## gold nickel antimonide (AuNiSb) (space group F-43m)
r2SCAN+SOC results
density of states within about 0.4 eV of the Fermi level: 0.536 states/eV per atom

## TiIrRh intermetallic (space group P2/c)
DFT (PBEsol) results
density of states within about 0.4 eV of the Fermi level: 0.688 states/eV per atom

## Cr2Co intermetallic (space group I4/mmm), aluminum atom occupying a cobalt lattice site (Al_Co), 1 in 9
DFT-LDA results
density of states within about 0.4 eV of the Fermi level: 1.034 states/eV per atom

## strontium gallium silicide (Sr4GaSi3) (space group Pmm2), arsenic atom occupying a silicon lattice site (As_Si) (site 1 of 3), 1 in 12
r2SCAN meta-GGA results
density of states within about 0.4 eV of the Fermi level: 0.364 states/eV per atom